First-principles data

gaseous AlMe2(StBu), name: (tert-butanethiolato)dimethylaluminium / PBE0-D3(BJ)//ωB97X-D3(BJ) (remark: not checked against measurements) / vertical ionization energy 8.65 eV / adiabatic ionization energy 8.08 eV / adiabatic electron affinity 0.25 eV / anion vertical detachment energy 1.20 eV
gaseous BiBr2, name: bismuth dibromide / CCSD(T)//ωB97X-D3(BJ) (remark: not checked against measurements) / vertical ionization energy 8.04 eV / adiabatic ionization energy 8.06 eV / vertical electron affinity 2.07 eV / adiabatic electron affinity 2.52 eV / anion vertical detachment energy 3.48 eV